Calculated properties

Within PBEsol, V_Zr^0 in ordered Hf0.5Zr0.5N (Pmmn) (supercell size: 32 atoms, reference: pure elements) is found to have a defect formation enthalpy ΔHf of 4.33 eV. Within HSE06, a neutral Al interstitial in InGa2AlO6 (R-3) (40-atom cell, from the pure elements) (remark: doubtful: it includes the strain energy of another functional's geometry) is found to have a defect formation enthalpy ΔHf of 1.30 eV. V_Ti^0 (14-fold site) in Ti2Ni2Cu2InAl (P-4m2) (supercell size: 32 atoms, reference: pure elements) was studied in HSE06 (remark: doubtful: it includes the strain energy of another functional's geometry), where its defect formation enthalpy ΔHf equals 2.22 eV. O_i^0 in YCu3O4 (Pm-3n) (supercell size: 32 atoms, reference: pure elements) was studied in HSE06 (remark: doubtful: it includes the strain energy of another functional's geometry), where its defect formation enthalpy ΔHf equals 2.25 eV. Y_i^0 in Y2Ni4CuAs3 (P-4m2) (supercell size: 30 atoms, reference: pure elements) was studied in HSE06 (remark: doubtful: it includes the strain energy of another functional's geometry), where its defect formation enthalpy ΔHf equals 3.36 eV. Within r2SCAN, a neutral Se vacancy in Au3VSe4 (P-43m) (32-atom cell, from the pure elements) is found to have a defect formation enthalpy ΔHf of 1.34 eV. Within r2SCAN+D3(BJ)-ATM, neutral antisite vanadium on the tellurium sublattice in VPt2Se4Te2 (C2/m) (supercell size: 27 atoms, reference: pure elements) (remark: doubtful: it includes the strain energy of another functional's geometry) is found to have a defect formation enthalpy ΔHf of 0.92 eV. Within r2SCAN+D3(BJ), Na_i^0 in KNaTeBr6 (P312) (supercell size: 27 atoms, reference: pure elements) is found to have a defect formation enthalpy ΔHf of -1.82 eV. V_W^0 (site 1 of 8) in ordered Ta0.75Nb0.25W2 (P3m1) (supercell size: 36 atoms, reference: pure elements) was studied in r2SCAN, where its defect formation enthalpy ΔHf equals 4.24 eV. C_i^0 in YPt2B2C (yttrium platinum borocarbide) (I4/mmm) (supercell size: 30 atoms, reference: pure elements) was studied in SCAN (remark: doubtful: it includes the strain energy of another functional's geometry), where its defect formation enthalpy ΔHf equals 2.74 eV. Within r2SCAN, V_Pt^0 (next to 1 Hf and 11 Pt) in HfPt8 (I4/mmm) (27-atom supercell, Pt-rich conditions) is found to have a defect formation enthalpy ΔHf of 1.42 eV. Within vdW-DF-C09, a neutral Y vacancy (next to 1 Au and 1 O) in Y4AuGaO (P21/m) (28-atom cell, from the pure elements) (remark: doubtful: it includes the strain energy of another functional's geometry) is found to have a defect formation enthalpy ΔHf of 3.32 eV.